* tetragonal Cd₂SnGeAs₄ (100) in I-4, 12.0 Å film: r²SCAN surface energy 0.66 J/m2